First-principles data

DFT-LDA run on isoferroplatinum (FePt3) (remark: not the ground state) finished: density of states within about 0.2 eV of the Fermi level = 1.245 states/eV per atom, spin polarisation near the Fermi level = -37.65 %, largest spin moment on one atom = 3.002 μB; vs lab value: ordered moment = 3.3 μB (for Fe)
rSCAN run on epsilon-Ti2N, ε_biax = -0.8% in the (001) plane finished: density of states within about 0.2 eV of the Fermi level = 0.459 states/eV per atom
DFT (PBE) run on TaP [P-6m2], on the lattice of MoP finished: density of states within about 0.2 eV of the Fermi level = 0.157 states/eV per atom
WC run on Cu4Pt [#166], ε_biax = +0.5% in the (0001) plane finished: density of states within about 0.2 eV of the Fermi level = 0.331 states/eV per atom, energy relative to the unstrained cell = 0.946 meV/atom, mean in-plane stress, positive in tension = 2.118 GPa
optB88-vdW run on AlBNSb [Cm] finished: density of states within about 0.2 eV of the Fermi level = 0.323 states/eV per atom
SCAN run on AlInPSb [#160] finished: density of states within about 0.2 eV of the Fermi level = 0.044 states/eV per atom
DFT (PBEsol) run on CrB-type ZrCu, +3% strain applied along the [001] axis finished: density of states within about 0.2 eV of the Fermi level = 0.996 states/eV per atom, mean Fermi velocity = 2.290 10⁵ m/s, energy relative to the unstrained cell = 6.317 meV/atom, uniaxial stress, positive in tension = 4.055 GPa
DFT (PBEsol) run on CuGa2SiN4 [P-6m2], +0.75% biaxial strain in the (0001) plane finished: density of states within about 0.2 eV of the Fermi level = 0.184 states/eV per atom, energy relative to the unstrained cell = 1.764 meV/atom, mean in-plane stress, positive in tension = 3.660 GPa